Calculated properties

r²SCAN predicts that LiMgTi2TaC2O3 (P2_1/m, monoclinic) has a magnetization M of 0.0 μB/atom.

HSE06 predicts that Pb2Te7O16 (C2) has a magnetization M of 0.0 μB/atom.

vdW-DF3-opt2 predicts that BaAlSi (P-6m2) has a magnetization M of 0.0 μB/atom.

r²SCAN gives τ-Co23B6 a magnetization M of 1.2 μB/atom.

r²SCAN gives CaInB3O7 (Cmm2) a magnetization M of 0.0 μB/atom.

r²SCAN gives Y2ScN2Cl (P6_3/mmc, hexagonal) a magnetization M of 0.0 μB/atom.

HSEsol gives BaCd2As2 (I4/mmm, tetragonal) a magnetization M of 0.0 μB/atom.

r²SCAN gives Ni3In2Se2 (R-3m) a magnetization M of 0.0 μB/atom.

r²SCAN predicts that Hg3SeS2 (C2, monoclinic) has a magnetization M of 0.0 μB/atom.

r2SCAN+U predicts that FeCrRhO4 (Imma, orthorhombic) has a magnetization M of 0.1 μB/atom.

r²SCAN gives BaSc2Te4 (Pnma, orthorhombic) a magnetization M of 0.0 μB/atom.

vdW-DF3-opt2 gives ZrW2O8 (C2/c, monoclinic) a magnetization M of 0.0 μB/atom.

r2SCAN+rVV10 predicts that CoMoTe4 (R3m, rhombohedral) has a magnetization M of 0.0 μB/atom.

r²SCAN gives MgSn6O12 (R-3, rhombohedral) a magnetization M of 0.0 μB/atom.

HSE06 predicts that Th10Sn3O26 (P2/c, monoclinic) has a magnetization M of 0.0 μB/atom.

r²SCAN predicts that Ni3Si2 (Cmcm) has a magnetization M of 0.0 μB/atom.